DFT results

With DFT (PBE), we obtain for Al4GaP5 in Cm a calculated VBM–CBM gap of 1.57 eV.